First-principles data

[DFT-r2SCAN] HfTiMo2Si4 (space group Pmm2), at 3 GPa: a-axis length = 3.161 Å, b lattice parameter = 7.882 Å, unit cell dimension c = 4.845 Å, ρ_calc = 7.301 g/cc, mean NN distance = 2.575 Å, minimum first-shell distance around Hf = 2.679 Å
[PET-OMat-S (machine-learned potential)] CuIr3Hf2Si4 (space group P-4m2, tetragonal): Hill-averaged shear modulus GH = 36.49 GPa, E_Hill = 102.8 GPa, second-order elastic constant C11 = 199.3 GPa, second-order elastic constant C12 = 173.0 GPa, second-order elastic constant C13 = 179.6 GPa, second-order elastic constant C33 = 256.7 GPa
[DFT-PBEsol] AgPtLa2Mg4 (space group Amm2, orthorhombic): calculated E_gap = 0.00 eV
[DFT-r2SCAN] SnSr2Te5 (space group Cm, monoclinic): heat of formation = -0.93 eV/atom